First-principles data

crystal, space group, system, method, remark, result
gas-phase dissociative electron attachment e⁻ + InCl2(OEt) → InCl2 + OEt⁻, -, -, r²SCAN-D4//ωB97X-D3(BJ), not checked against measurements, minimum energy thermochemically required for the reaction at 0 K 1.16 eV
free pair of neutral argon and cesium atoms, -, minimum-energy electronic state among those found, scalar-relativistic r²SCAN, -, ε_HOMO(R = 0.25 Å) -3.83 eV; ε_HOMO(R = 0.3 Å) -4.13 eV; ε_HOMO(R = 0.35 Å) -4.00 eV; ε_HOMO(R = 0.4 Å) -3.83 eV; ε_HOMO(R = 0.45 Å) -4.47 eV; ε_HOMO(R = 0.5 Å) -4.02 eV
Ni(CH2CHCH2)2 adsorbed on δ-Ni2Si(100) (b < a < c setting) with Ni termination, -, -, RPBE//rev-vdW-DF2, the same calculation in rev-vdW-DF2 missed its lab check on binding energies, Gibbs free energy change on adsorption (harmonic) at 200 °C and 10 Pa 0.19 eV; Gibbs free energy change on adsorption (harmonic) at 300 °C and 10 Pa 0.47 eV; Gibbs free energy change on adsorption (harmonic) at 400 °C and 10 Pa 0.76 eV
amorphous HfO2 surface with an OH density of 6.7 nm⁻², -, "tetrakis(dimethylamido)hafnium adsorbed on a full inhibitor layer of pivalic acid (bound by tBuCOOH + OH* → C5H9O2* + H2O; 3.3 per nm²), lateral cell area: 1.19 nm²", optB88-vdW//r²SCAN+rVV10, not checked against measurements; one patch of a glass that a learned potential made, E_ads of the molecule (negative = bound) -0.87 eV
hexagonal ruthenium metal (Ru), "P63/mmc, #194", "step along [-12-10] (that of faces tilted towards (0001)) on the (10-11) surface, (10-12) vicinal slab, no reconstruction, step height 1 layer, terrace width 6.0 Å, short first interlayer spacing on the terrace, second-lowest-energy step-edge termination (PBEsol), minimum coordination number 7 at Ru", DFT (PBEsol), such dipoles came out smaller than the few measured ones, dipole moment per step-edge period μ_step (positive for a work function decrease) 0.196 D
gaseous Mo(tBu)Cl5, -, name: (tert-butyl)pentachloromolybdenum, binary-encounter-Bethe (BEB) theory on Hartree-Fock orbitals with an ωB97M-V threshold, not checked against measurements; Hartree-Fock's electronic state may differ from DFT's, total ionization cross section at an incident electron energy of 10 eV 0.0926 Å²; total ionization cross section at an incident electron energy of 12 eV 0.565 Å²; total ionization cross section at an incident electron energy of 15 eV 3.23 Å²; total ionization cross section at an incident electron energy of 20 eV 9.97 Å²; total ionization cross section at an incident electron energy of 30 eV 19.6 Å²; total ionization cross section at an incident electron energy of 50 eV 27.6 Å²
"bond scission in SiH4* yielding SiH3* + H* on TiSi2(111) (Strukturbericht C54, Si-terminated, 8.8 preadsorbed Si* per nm²)", -, simulation cell of 1.36 nm² in the surface plane, r²SCAN+rVV10//rev-vdW-DF2, not checked against measurements, energy of reaction with all species adsorbed separately -0.74 eV
CH3N(CH3)CH2C(CH3)O adsorbed on the Al-terminated θ-CuAl2(001) surface, -, -, detailed balance with unit sticking on optB88-vdW//rev-vdW-DF2, the same calculation in rev-vdW-DF2 missed its lab check on binding energies, log10 k_des (s⁻¹) at 200 °C -11.5; log10 k_des (s⁻¹) at 300 °C -6.0; log10 k_des (s⁻¹) at 400 °C -2.1